Simulation summary

At the r2SCAN level, Ga_Sn (4-fold site) in Pt2AgSn4 (R-3m) (on 1 of 16 sublattice sites) shows an a-axis lattice constant of 4.380 Å, a c of 27.74 Å, an average of the 4 shortest interatomic distances from the doping site of 2.662 Å and a relative change in volume per atom of -1.331 %.